Computed values

orthorhombic TiV₆Al (Amm2) was studied in r²SCAN, where its mean atoms-in-molecules (AIM) basin volume for Ti equals 11.7 Å3, its mean atoms-in-molecules (AIM) basin volume for V equals 14.7 Å3 and its mean atoms-in-molecules (AIM) basin volume for Al equals 16.3 Å3. Within r²SCAN, Ca2Pd3Au4 (Fmmm) is found to have a mean atoms-in-molecules (AIM) basin volume for Ca of 12.9 Å3, a mean atoms-in-molecules (AIM) basin volume for Pd of 18.2 Å3 and a mean atoms-in-molecules (AIM) basin volume for Au of 22.4 Å3.